Relaxed structures from a DFT study of Hf on Au's site at the 1/2⟨110⟩ 60° dislocation in Au (Fm-3m)

They can include metastable forms and reference structures, such as a clean host or a free molecule. Learned potentials proposed many of the starting structures, and made any amorphous part.

The defect in the dipole's cell (Au629Hf), relaxed in PBEsol with the first 426 atoms held:
630
Lattice="43.9403 0 -0.7218 1.2405 28.2963 0.7132 0 0 8.6613" pbc="T T T"
Au 30.898 0.944 -0.379
Au 36.045 0.956 -0.277
Au 27.482 3.318 -0.309
Au 32.586 3.256 -0.284
Au 22.343 3.484 -0.265
Au 42.462 10.467 -0.264
Au 44.093 12.923 -0.321
Au 37.706 3.279 -0.156
Au 29.203 5.614 -0.243
Au 34.266 5.583 -0.192
Au 24.117 5.735 -0.234
Au 30.933 7.942 -0.177
Au 25.957 8.037 -0.189
Au 40.888 8.031 -0.162
Au 37.557 10.347 -0.157
Au 39.202 12.779 -0.186
Au 40.848 15.215 -0.201
Au 42.473 17.647 -0.219
Au 41.219 1.049 -0.068
Au 39.33 5.637 -0.109
Au 35.922 7.942 -0.146
Au 32.637 10.303 -0.128
Au 27.719 10.375 -0.126
Au 29.42 12.727 -0.066
Au 34.316 12.698 -0.105
Au 35.974 15.122 -0.09
Au 37.597 17.567 -0.061
Au 42.842 3.41 -0.025
Au 31.095 15.093 -0.016
Au 32.749 17.485 0.031
Au 39.181 20.022 -0.03
Au 34.386 19.933 0.081
Au 32.21 22.332 0.143
Au 37.485 22.38 0.122
Au 33.931 24.628 0.185
Au 3.418 10.666 0.269
Au 39.146 24.696 0.317
Au 30.442 26.945 0.264
Au 35.608 26.94 0.29
Au 1.867 8.208 0.388
Au 1.799 15.387 0.369
Au 40.818 26.998 0.543
Au 42.774 22.468 0.58
Au 0.494 5.775 0.713
Au 44.384 24.811 0.692
Au 2.457 1.239 0.805
Au 4.097 3.591 0.917
Au 33.466 0.942 1.093
Au 28.332 0.979 1.065
Au 7.662 1.351 1.085
Au 30.035 3.273 1.136
Au 35.143 3.259 1.212
Au 24.919 3.391 1.15
Au 19.751 3.582 1.217
Au 31.735 5.588 1.218
Au 26.666 5.664 1.198
Au 21.545 5.822 1.233
Au 5.761 5.899 1.224
Au 43.357 8.107 1.224
Au 40.011 10.398 1.245
Au 41.647 12.837 1.196
Au 43.294 15.285 1.17
Au 38.634 0.983 1.28
Au 9.334 3.659 1.262
Au 14.542 3.7 1.284
Au 36.798 5.597 1.295
Au 16.305 5.97 1.303
Au 33.429 7.931 1.283
Au 28.44 7.978 1.257
Au 38.409 7.977 1.301
Au 23.492 8.119 1.263
Au 18.646 8.322 1.307
Au 30.175 10.324 1.317
Au 35.1 10.313 1.308
Au 36.76 12.731 1.304
Au 38.409 15.168 1.304
Au 40.026 17.601 1.315
Au 41.597 20.023 1.274
Au 43.805 1.14 1.448
Au 40.27 3.332 1.357
Au 41.872 5.698 1.374
Au 11.007 5.981 1.366
Au 9.122 8.33 1.445
Au 13.89 8.419 1.369
Au 31.869 12.694 1.362
Au 33.537 15.089 1.395
Au 35.174 17.517 1.433
Au 10.721 10.801 1.496
Au 36.775 19.988 1.486
Au 4.005 22.616 1.545
Au 2.067 27.171 1.468
Au 5.866 10.718 1.619
Au 7.485 13.149 1.627
Au 9.132 15.587 1.625
Au 32.012 19.907 1.557
Au 7.477 20.34 1.625
Au 34.857 22.341 1.558
Au 31.326 24.63 1.641
Au 5.604 24.982 1.56
Au 7.237 27.334 1.633
Au 4.296 8.295 1.67
Au 4.246 15.476 1.737
Au 5.88 17.917 1.686
Au 2.531 20.204 1.712
Au 40.108 22.419 1.679
Au 36.535 24.66 1.654
Au 33.023 26.926 1.703
Au 0.971 10.565 1.813
Au 2.598 13.026 1.765
Au 0.98 17.745 1.847
Au 38.207 26.967 1.826
Au 41.772 24.726 1.986
Au 43.414 27.073 2.108
Au 1.488 3.501 2.22
Au 3.093 5.848 2.314
Au 5.052 1.319 2.366
Au 30.898 0.944 2.508
Au 36.045 0.956 2.61
Au 10.262 1.38 2.627
Au 27.482 3.318 2.578
Au 32.586 3.256 2.603
Au 22.343 3.484 2.622
Au 6.723 3.623 2.591
Au 29.203 5.614 2.644
Au 42.462 10.467 2.623
Au 44.093 12.923 2.566
Au 44.024 20.101 2.555
Au 37.706 3.279 2.731
Au 11.938 3.695 2.737
Au 17.148 3.66 2.698
Au 34.266 5.583 2.695
Au 24.117 5.735 2.653
Au 18.942 5.908 2.709
Au 30.933 7.942 2.711
Au 35.922 7.942 2.741
Au 25.957 8.037 2.698
Au 40.888 8.031 2.725
Au 21.054 8.219 2.725
Au 37.557 10.347 2.73
Au 39.202 12.779 2.701
Au 40.848 15.215 2.687
Au 42.473 17.647 2.668
Au 41.219 1.049 2.819
Au 39.33 5.637 2.779
Au 8.383 5.939 2.796
Au 13.651 5.997 2.784
Au 11.514 8.386 2.846
Au 16.263 8.397 2.781
Au 32.637 10.303 2.759
Au 27.719 10.375 2.761
Au 29.42 12.727 2.821
Au 34.316 12.698 2.782
Au 35.974 15.122 2.797
Au 37.597 17.567 2.826
Au 42.842 3.41 2.863
Au 13.146 10.839 2.897
Au 31.095 15.093 2.871
Au 32.749 17.485 2.918
Au 39.181 20.022 2.857
Au 1.439 22.538 2.922
Au 3.031 24.902 2.941
Au 6.713 8.3 2.967
Au 8.297 10.752 2.992
Au 9.92 13.196 3.019
Au 34.386 19.933 2.969
Au 32.21 22.332 3.03
Au 37.485 22.38 3.009
Au 6.548 22.679 3.028
Au 4.653 27.264 2.984
Au 5.044 13.1 3.134
Au 6.69 15.538 3.118
Au 8.333 17.971 3.086
Au 4.998 20.283 3.091
Au 33.931 24.628 3.072
Au 8.168 25.039 3.072
Au 3.418 10.666 3.156
Au 3.428 17.845 3.199
Au 39.146 24.696 3.204
Au 30.442 26.945 3.151
Au 35.608 26.94 3.177
Au 9.827 27.364 3.191
Au 1.867 8.208 3.275
Au 1.799 15.387 3.256
Au 40.818 26.998 3.43
Au 42.774 22.468 3.467
Au 0.494 5.775 3.6
Au 44.384 24.811 3.579
Au 2.457 1.239 3.692
Au 4.097 3.591 3.804
Au 33.466 0.942 3.98
Au 28.332 0.979 3.952
Au 7.662 1.351 3.972
Au 30.035 3.273 4.023
Au 24.919 3.391 4.037
Au 35.143 3.259 4.099
Au 19.751 3.582 4.104
Au 9.334 3.659 4.149
Au 31.735 5.588 4.105
Au 26.666 5.664 4.085
Au 21.545 5.822 4.12
Au 5.761 5.899 4.111
Au 28.44 7.978 4.144
Au 43.357 8.107 4.111
Au 40.011 10.398 4.132
Au 41.647 12.837 4.083
Au 43.294 15.285 4.057
Au 38.634 0.983 4.167
Au 40.27 3.332 4.244
Au 14.542 3.7 4.171
Au 36.798 5.597 4.182
Au 16.305 5.97 4.191
Au 33.429 7.931 4.17
Au 38.409 7.977 4.188
Au 23.492 8.119 4.15
Au 18.646 8.322 4.194
Au 30.175 10.324 4.204
Au 35.1 10.313 4.195
Au 31.869 12.694 4.249
Au 36.76 12.731 4.191
Au 38.409 15.168 4.191
Au 40.026 17.601 4.202
Au 41.597 20.023 4.161
Au 43.805 1.14 4.335
Au 41.872 5.698 4.261
Au 11.007 5.981 4.253
Au 9.122 8.33 4.332
Au 13.89 8.419 4.257
Au 33.537 15.089 4.282
Au 35.174 17.517 4.32
Au 10.721 10.801 4.383
Au 32.012 19.907 4.444
Au 36.775 19.988 4.373
Au 34.857 22.341 4.445
Au 4.005 22.616 4.433
Au 5.604 24.982 4.447
Au 2.067 27.171 4.355
Au 5.866 10.718 4.506
Au 7.485 13.149 4.514
Au 9.132 15.587 4.512
Au 7.477 20.34 4.512
Au 31.326 24.63 4.528
Au 36.535 24.66 4.541
Au 7.237 27.334 4.52
Au 4.296 8.295 4.557
Au 4.246 15.476 4.624
Au 5.88 17.917 4.573
Au 2.531 20.204 4.599
Au 40.108 22.419 4.566
Au 33.023 26.926 4.59
Au 0.971 10.565 4.7
Au 2.598 13.026 4.652
Au 0.98 17.745 4.734
Au 38.207 26.968 4.713
Au 41.772 24.726 4.873
Au 43.414 27.073 4.996
Au 1.488 3.501 5.107
Au 3.093 5.848 5.201
Au 5.052 1.319 5.253
Au 30.898 0.944 5.395
Au 44.024 20.101 5.442
Au 36.045 0.956 5.497
Au 10.262 1.38 5.514
Au 27.482 3.318 5.465
Au 32.586 3.256 5.49
Au 22.343 3.484 5.51
Au 6.723 3.623 5.478
Au 29.203 5.614 5.531
Au 24.117 5.735 5.54
Au 42.462 10.467 5.51
Au 44.093 12.923 5.453
Au 37.706 3.279 5.618
Au 11.938 3.695 5.624
Au 17.148 3.66 5.586
Au 34.266 5.583 5.582
Au 18.942 5.908 5.596
Au 30.933 7.942 5.598
Au 35.922 7.942 5.628
Au 25.957 8.037 5.586
Au 40.888 8.031 5.612
Au 21.054 8.219 5.612
Au 32.637 10.303 5.647
Au 37.557 10.347 5.617
Au 27.719 10.375 5.648
Au 39.202 12.779 5.588
Au 40.848 15.215 5.574
Au 42.473 17.647 5.555
Au 41.219 1.049 5.706
Au 39.33 5.637 5.666
Au 8.383 5.94 5.683
Au 13.651 5.997 5.671
Au 11.514 8.386 5.733
Au 16.263 8.397 5.668
Au 29.42 12.727 5.709
Au 34.316 12.698 5.669
Au 35.974 15.122 5.685
Au 37.597 17.567 5.713
Au 39.181 20.022 5.744
Au 42.842 3.41 5.75
Au 13.145 10.839 5.784
Au 31.095 15.093 5.758
Au 32.749 17.485 5.805
Au 1.439 22.538 5.809
Au 3.031 24.902 5.828
Au 6.713 8.3 5.855
Au 8.297 10.752 5.879
Au 9.92 13.196 5.906
Au 34.386 19.933 5.856
Au 32.21 22.332 5.917
Au 37.485 22.38 5.896
Au 6.548 22.679 5.916
Au 4.653 27.264 5.871
Au 3.418 10.666 6.043
Au 5.044 13.1 6.021
Au 6.69 15.538 6.005
Au 8.333 17.971 5.973
Au 4.998 20.283 5.978
Au 33.931 24.628 5.959
Au 8.168 25.039 5.959
Au 30.442 26.945 6.038
Au 1.799 15.387 6.143
Au 3.428 17.845 6.086
Au 39.146 24.696 6.091
Au 35.608 26.94 6.064
Au 9.827 27.364 6.078
Au 1.867 8.208 6.162
Au 40.818 26.998 6.317
Au 42.774 22.468 6.354
Au 0.494 5.775 6.487
Au 44.384 24.811 6.466
Au 2.457 1.239 6.579
Au 4.097 3.591 6.692
Au 28.332 0.979 6.839
Au 33.466 0.942 6.867
Au 7.662 1.351 6.859
Au 30.035 3.273 6.91
Au 24.919 3.391 6.925
Au 43.294 15.285 6.944
Au 35.143 3.259 6.987
Au 19.751 3.582 6.991
Au 9.334 3.659 7.037
Au 31.735 5.588 6.992
Au 26.666 5.664 6.973
Au 21.545 5.822 7.007
Au 5.761 5.899 6.998
Au 28.44 7.978 7.031
Au 23.492 8.119 7.038
Au 43.357 8.107 6.999
Au 40.011 10.398 7.019
Au 41.647 12.837 6.971
Au 41.597 20.023 7.048
Au 38.634 0.983 7.053
Au 40.27 3.332 7.131
Au 14.542 3.7 7.058
Au 36.798 5.597 7.069
Au 41.872 5.698 7.149
Au 11.007 5.981 7.14
Au 16.305 5.97 7.078
Au 33.429 7.931 7.057
Au 38.409 7.977 7.075
Au 18.646 8.322 7.081
Au 13.89 8.419 7.144
Au 30.175 10.324 7.091
Au 35.1 10.313 7.083
Au 31.869 12.694 7.136
Au 36.76 12.731 7.079
Au 38.409 15.168 7.079
Au 40.026 17.601 7.09
Au 43.805 1.14 7.223
Au 9.122 8.33 7.219
Au 33.537 15.089 7.17
Au 35.174 17.517 7.208
Au 2.067 27.171 7.242
Au 10.721 10.801 7.27
Au 32.012 19.907 7.332
Au 36.775 19.988 7.26
Au 34.857 22.341 7.333
Au 4.005 22.616 7.32
Au 5.604 24.982 7.334
Au 4.296 8.295 7.444
Au 5.866 10.718 7.393
Au 7.485 13.149 7.402
Au 9.132 15.587 7.399
Au 7.477 20.34 7.399
Au 31.326 24.63 7.415
Au 36.535 24.66 7.429
Au 7.237 27.334 7.407
Au 2.598 13.026 7.539
Au 4.246 15.476 7.511
Au 5.88 17.917 7.461
Au 2.531 20.204 7.486
Au 40.108 22.419 7.454
Au 33.023 26.926 7.478
Au 0.971 10.565 7.586
Au 0.98 17.745 7.621
Au 38.207 26.967 7.601
Au 41.772 24.726 7.76
Au 43.414 27.073 7.883
Au 1.488 3.502 7.994
Au 5.052 1.319 8.14
Au 3.093 5.848 8.088
Au 44.024 20.101 8.33
Au 10.262 1.38 8.401
Au 6.723 3.623 8.365
Au 11.938 3.695 8.511
Au 17.148 3.66 8.472
Au 18.942 5.908 8.483
Au 21.054 8.219 8.499
Au 8.383 5.939 8.569
Au 13.651 5.997 8.558
Au 11.514 8.386 8.62
Au 16.263 8.397 8.555
Au 6.713 8.3 8.741
Au 13.146 10.839 8.671
Au 1.439 22.538 8.695
Au 3.031 24.902 8.715
Au 8.297 10.752 8.766
Au 9.92 13.196 8.793
Au 6.548 22.679 8.802
Au 8.168 25.039 8.846
Au 4.653 27.264 8.757
Au 5.044 13.1 8.908
Au 6.69 15.538 8.892
Au 8.333 17.971 8.86
Au 4.998 20.283 8.865
Au 3.428 17.845 8.973
Au 9.827 27.364 8.965
Au 25.766 1.052 -0.359
Au 20.598 1.246 -0.286
Au 24.541 12.891 -0.036
Au 26.216 15.23 0.034
Au 21.353 15.451 0.073
Au 27.901 17.571 0.098
Au 23.07 17.772 0.142
Au 29.638 19.939 0.145
Au 24.842 20.127 0.2
Hf 19.928 20.29 0.219
Au 26.925 22.436 0.218
Au 28.718 24.68 0.23
Au 21.733 22.585 0.27
Au 23.529 24.862 0.303
Au 25.278 27.104 0.326
Au 20.11 27.294 0.395
Au 23.182 1.143 1.117
Au 18.012 1.336 1.191
Au 12.847 1.4 1.216
Au 25.276 10.452 1.323
Au 20.419 10.668 1.357
Au 15.573 10.831 1.417
Au 26.977 12.796 1.392
Au 22.109 13.003 1.425
Au 12.357 13.234 1.534
Au 17.24 13.197 1.47
Au 28.653 15.141 1.455
Au 23.786 15.335 1.501
Au 18.918 15.547 1.531
Au 30.323 17.501 1.51
Au 14.024 15.635 1.564
Au 25.483 17.677 1.569
Au 20.623 17.895 1.601
Au 10.788 18.007 1.618
Au 15.716 18.009 1.605
Au 27.255 20.024 1.619
Au 12.454 20.393 1.639
Au 29.557 22.367 1.625
Au 9.08 22.724 1.626
Au 22.388 20.215 1.657
Au 17.454 20.359 1.654
Au 24.323 22.52 1.689
Au 14.137 22.739 1.704
Au 19.213 22.651 1.708
Au 26.115 24.762 1.711
Au 10.731 25.063 1.705
Au 27.857 27.006 1.733
Au 20.95 24.948 1.772
Au 15.838 25.063 1.785
Au 22.687 27.199 1.807
Au 12.407 27.381 1.824
Au 17.541 27.357 1.855
Au 25.762 1.049 2.529
Au 20.599 1.246 2.6
Au 15.427 1.394 2.654
Au 22.843 10.553 2.778
Au 17.997 10.769 2.828
Au 24.542 12.89 2.851
Au 19.677 13.111 2.89
Au 14.798 13.237 2.943
Au 26.218 15.23 2.922
Au 21.358 15.435 2.966
Au 11.575 15.623 3.033
Au 16.471 15.606 2.99
Au 27.902 17.572 2.986
Au 23.058 17.785 3.033
Au 29.645 19.94 3.027
Au 13.25 18.022 3.05
Au 18.165 17.952 3.06
Au 24.856 20.127 3.092
Au 19.933 20.297 3.088
Au 9.957 20.377 3.066
Au 14.938 20.389 3.102
Au 26.925 22.434 3.105
Au 11.609 22.741 3.113
Au 28.719 24.679 3.118
Au 21.77 22.615 3.169
Au 16.672 22.721 3.16
Au 23.529 24.863 3.19
Au 18.387 25.027 3.232
Au 13.287 25.07 3.203
Au 25.272 27.1 3.213
Au 20.109 27.295 3.28
Au 14.974 27.386 3.297
Au 23.183 1.143 4.005
Au 18.014 1.334 4.079
Au 12.847 1.402 4.103
Au 25.275 10.453 4.211
Au 20.418 10.667 4.244
Au 15.572 10.83 4.304
Au 26.978 12.795 4.279
Au 22.113 12.988 4.315
Au 28.654 15.141 4.342
Au 12.356 13.234 4.421
Au 17.239 13.195 4.358
Au 23.787 15.338 4.386
Au 18.922 15.538 4.42
Au 30.325 17.502 4.398
Au 14.023 15.633 4.451
Au 25.48 17.679 4.454
Au 20.623 17.888 4.489
Au 10.79 18.007 4.505
Au 15.707 18.011 4.493
Au 27.276 20.024 4.506
Au 22.405 20.221 4.548
Au 12.435 20.393 4.526
Au 17.444 20.36 4.547
Au 29.557 22.364 4.512
Au 9.078 22.723 4.513
Au 24.336 22.52 4.579
Au 14.141 22.74 4.589
Au 19.209 22.677 4.604
Au 26.119 24.764 4.598
Au 10.73 25.064 4.592
Au 27.859 27.007 4.621
Au 20.946 24.958 4.66
Au 15.839 25.062 4.67
Au 22.687 27.202 4.694
Au 12.406 27.383 4.711
Au 17.532 27.377 4.74
Au 25.762 1.05 5.415
Au 20.599 1.246 5.488
Au 15.428 1.392 5.549
Au 22.844 10.549 5.67
Au 17.997 10.769 5.715
Au 24.541 12.893 5.738
Au 19.678 13.111 5.779
Au 14.798 13.237 5.83
Au 26.218 15.23 5.808
Au 21.357 15.446 5.845
Au 11.576 15.624 5.92
Au 16.472 15.607 5.877
Au 27.901 17.573 5.87
Au 23.057 17.788 5.92
Au 13.25 18.022 5.94
Au 18.166 17.953 5.923
Au 29.646 19.941 5.924
Au 24.856 20.126 5.967
Au 19.931 20.309 6.015
Au 9.957 20.378 5.961
Au 14.939 20.388 5.977
Au 26.926 22.435 5.993
Au 21.772 22.616 6.032
Au 11.61 22.741 5.999
Au 16.672 22.723 6.047
Au 28.72 24.679 6.005
Au 23.53 24.863 6.078
Au 18.385 25.035 6.108
Au 13.287 25.071 6.089
Au 25.273 27.099 6.1
Au 20.109 27.294 6.17
Au 14.973 27.388 6.184
Au 23.183 1.142 6.892
Au 18.013 1.336 6.967
Au 12.847 1.401 6.99
Au 25.276 10.454 7.097
Au 20.419 10.667 7.132
Au 15.573 10.83 7.191
Au 26.977 12.797 7.166
Au 22.109 13.004 7.2
Au 17.24 13.197 7.246
Au 28.653 15.142 7.229
Au 12.357 13.235 7.307
Au 23.786 15.337 7.271
Au 18.918 15.548 7.309
Au 14.025 15.635 7.338
Au 30.323 17.501 7.285
Au 25.484 17.677 7.339
Au 20.62 17.908 7.381
Au 10.788 18.007 7.393
Au 15.717 18.01 7.382
Au 27.254 20.023 7.393
Au 22.392 20.223 7.441
Au 12.454 20.392 7.413
Au 17.454 20.364 7.437
Au 29.557 22.366 7.401
Au 9.08 22.724 7.399
Au 24.325 22.52 7.468
Au 14.138 22.739 7.473
Au 19.21 22.663 7.496
Au 26.117 24.762 7.486
Au 20.951 24.948 7.549
Au 10.731 25.064 7.479
Au 27.857 27.006 7.508
Au 15.837 25.064 7.554
Au 22.686 27.2 7.583
Au 12.407 27.382 7.598
Au 17.541 27.357 7.63
Au 15.43 1.386 8.432
Au 22.843 10.556 8.554
Au 17.997 10.77 8.602
Au 19.677 13.111 8.664
Au 14.795 13.232 8.717
Au 11.576 15.623 8.807
Au 16.469 15.604 8.764
Au 13.25 18.02 8.826
Au 18.184 17.982 8.825
Au 9.964 20.378 8.844
Au 14.951 20.385 8.871
Au 11.61 22.741 8.886
Au 16.652 22.733 8.936
Au 18.393 25.016 9.002
Au 13.289 25.069 8.977
Au 14.974 27.386 9.071

The defect in the perfect supercell (Au242Hf), relaxed in PBEsol with the first 39 atoms held:
243
Lattice="22.5026 0 1.4436 12.5015 21.2157 1.4436 0 0 8.6613" pbc="T T T"
Au 7.501 7.072 1.444
Au 9.168 9.429 1.444
Au 8.334 4.715 2.887
Au 10.001 7.072 2.887
Au 6.667 9.429 2.887
Au 11.668 9.429 2.887
Au 26.67 9.429 2.887
Au 18.336 11.787 2.887
Au 23.336 11.787 2.887
Au 20.002 14.144 2.887
Au 21.669 16.501 2.887
Au 7.501 7.072 4.331
Au 9.168 9.429 4.331
Au 20.836 11.787 4.331
Au 22.503 14.144 4.331
Au 8.334 4.715 5.774
Au 10.001 7.072 5.774
Au 6.667 9.429 5.774
Au 11.668 9.429 5.774
Au 26.67 9.429 5.774
Au 18.336 11.787 5.774
Au 23.336 11.787 5.774
Au 20.002 14.144 5.774
Au 21.669 16.501 5.774
Au 7.501 7.072 7.218
Au 9.168 9.429 7.218
Au 20.836 11.787 7.218
Au 22.503 14.144 7.218
Au 8.334 4.715 8.661
Au 10.001 7.072 8.661
Au 6.667 9.429 8.661
Au 11.668 9.429 8.661
Au 26.67 9.429 8.661
Au 18.336 11.787 8.661
Au 23.336 11.787 8.661
Au 20.002 14.144 8.661
Au 21.669 16.501 8.661
Au 20.836 11.787 10.105
Au 22.503 14.144 10.105
Au 7.505 0 1.436
Au 12.501 0.002 1.441
Au 17.519 0.003 1.431
Au 19.179 2.347 1.435
Au 4.173 2.354 1.441
Au 9.167 2.358 1.444
Au 14.163 2.358 1.44
Au 5.835 4.712 1.444
Au 10.834 4.713 1.441
Au 15.834 4.72 1.442
Au 12.501 7.071 1.442
Au 17.503 7.073 1.44
Au 14.169 9.428 1.441
Au 10.834 11.785 1.441
Au 15.835 11.789 1.441
Au 12.499 14.145 1.442
Au 14.168 16.497 1.446
Au 9.992 0.001 2.88
Au 14.989 0.004 2.886
Au 20.009 -0.001 2.861
Au 1.68 2.35 2.886
Au 6.665 2.356 2.887
Au 11.665 2.357 2.885
Au 16.667 2.361 2.877
Au 21.68 2.365 2.9
Au 3.335 4.711 2.886
Au 13.333 4.714 2.884
Au 18.332 4.73 2.889
Au 23.34 4.714 2.885
Au 5.002 7.07 2.887
Au 14.999 7.074 2.885
Au 20.002 7.076 2.885
Au 25.005 7.071 2.887
Au 16.667 9.435 2.882
Au 21.67 9.43 2.887
Au 8.333 11.786 2.887
Au 13.336 11.782 2.882
Au 28.335 11.787 2.888
Au 10 14.14 2.885
Au 15.004 14.142 2.887
Au 25.002 14.146 2.887
Au 30 14.144 2.886
Au 11.672 16.487 2.893
Au 16.669 16.502 2.89
Au 26.668 16.506 2.886
Au 31.667 16.5 2.884
Au 13.334 18.855 2.886
Au 18.337 18.858 2.89
Au 23.334 18.859 2.885
Au 28.337 18.864 2.882
Au 33.325 18.866 2.882
Au 15.015 21.212 2.895
Au 7.509 -0.001 4.335
Au 12.476 0.002 4.326
Au 17.498 0.007 4.32
Au 4.168 2.353 4.333
Au 9.164 2.357 4.329
Au 14.169 2.357 4.325
Au 19.164 2.362 4.324
Au 5.835 4.712 4.33
Au 10.832 4.714 4.328
Au 15.834 4.717 4.325
Au 20.831 4.722 4.329
Au 12.5 7.071 4.329
Au 17.495 7.092 4.329
Au 22.504 7.071 4.33
Au 14.168 9.431 4.329
Au 19.169 9.431 4.33
Au 24.17 9.428 4.331
Au 10.833 11.784 4.33
Au 15.836 11.785 4.33
Au 25.835 11.788 4.33
Au 12.508 14.123 4.33
Au 17.503 14.145 4.331
Au 27.501 14.146 4.33
Au 14.168 16.498 4.332
Au 19.171 16.502 4.331
Au 24.168 16.504 4.33
Au 29.167 16.503 4.328
Au 30.825 18.849 4.343
Au 15.833 18.859 4.333
Au 20.838 18.859 4.331
Au 25.834 18.862 4.325
Au 12.504 21.208 4.335
Au 17.526 21.213 4.333
Au 9.996 0 5.78
Au 14.987 0.003 5.762
Au 19.994 0 5.791
Au 1.666 2.352 5.776
Au 6.669 2.356 5.774
Au 11.665 2.357 5.769
Au 16.667 2.36 5.769
Au 21.68 2.366 5.757
Au 3.335 4.709 5.773
Au 13.333 4.714 5.769
Au 18.33 4.728 5.763
Au 23.338 4.713 5.774
Au 5.001 7.068 5.774
Au 14.999 7.074 5.772
Au 20.002 7.075 5.774
Au 25.005 7.069 5.774
Au 16.667 9.434 5.777
Au 21.669 9.429 5.774
Au 8.332 11.786 5.774
Au 13.336 11.781 5.777
Au 28.335 11.787 5.774
Au 9.999 14.139 5.774
Au 15.003 14.141 5.774
Au 25.002 14.145 5.774
Au 30 14.144 5.773
Au 11.67 16.485 5.767
Au 16.669 16.502 5.775
Au 26.668 16.504 5.773
Au 31.673 16.493 5.772
Au 13.334 18.854 5.778
Au 18.337 18.858 5.774
Au 23.337 18.859 5.773
Au 28.322 18.866 5.771
Au 33.34 18.852 5.772
Au 15.014 21.211 5.771
Au 7.495 -0.001 7.221
Au 12.504 0.001 7.213
Au 17.513 0.008 7.218
Au 22.484 -0.002 7.223
Au 19.18 2.349 7.216
Au 4.17 2.353 7.218
Au 9.169 2.357 7.216
Au 14.162 2.358 7.209
Au 5.834 4.712 7.218
Au 10.835 4.713 7.215
Au 15.834 4.719 7.21
Au 20.837 4.715 7.217
Au 12.5 7.07 7.216
Au 17.503 7.07 7.216
Au 22.504 7.07 7.217
Au 14.169 9.427 7.218
Au 19.169 9.431 7.218
Au 24.168 9.427 7.216
Au 10.833 11.784 7.218
Au 15.835 11.788 7.219
Au 25.834 11.785 7.218
Au 12.499 14.142 7.218
Au 17.502 14.145 7.218
Au 27.5 14.143 7.217
Au 14.168 16.496 7.215
Au 19.169 16.503 7.219
Au 24.168 16.503 7.217
Au 29.165 16.501 7.217
Au 30.824 18.85 7.2
Au 15.839 18.857 7.218
Au 20.836 18.858 7.216
Au 25.83 18.861 7.218
Au 17.502 21.213 7.218
Au 4.997 -0.002 8.663
Au 10.006 0.001 8.656
Au 15.005 0.003 8.656
Hf 20.002 0 8.657
Au 21.663 2.344 8.663
Au 1.67 2.352 8.661
Au 6.672 2.356 8.66
Au 11.666 2.358 8.658
Au 16.652 2.374 8.654
Au 3.335 4.71 8.661
Au 13.334 4.714 8.657
Au 18.338 4.713 8.658
Au 23.346 4.722 8.66
Au 5.002 7.068 8.662
Au 15.001 7.071 8.659
Au 20.004 7.074 8.66
Au 25.011 7.078 8.661
Au 16.67 9.429 8.66
Au 21.669 9.43 8.66
Au 8.332 11.786 8.661
Au 13.333 11.787 8.661
Au 28.336 11.788 8.661
Au 9.997 14.141 8.66
Au 15.002 14.145 8.661
Au 25.002 14.146 8.661
Au 30.002 14.146 8.661
Au 11.663 16.503 8.659
Au 16.668 16.502 8.663
Au 26.668 16.504 8.66
Au 31.666 16.502 8.661
Au 13.349 18.843 8.662
Au 18.337 18.858 8.662
Au 23.33 18.859 8.661
Au 28.333 18.863 8.658
Au 33.326 18.869 8.662
Au 14.997 21.212 8.663
Au 20.838 4.713 10.102
Au 22.502 7.068 10.104
Au 19.169 9.432 10.103
Au 24.165 9.423 10.105
Au 25.83 11.778 10.104
Au 17.503 14.145 10.105
Au 27.493 14.133 10.104
Au 19.168 16.502 10.106
Au 24.169 16.504 10.104
Au 29.158 16.492 10.104
Au 15.84 18.858 10.11
Au 20.834 18.858 10.105
Au 25.833 18.862 10.103
Au 30.842 18.871 10.098
Au 34.991 21.208 11.542
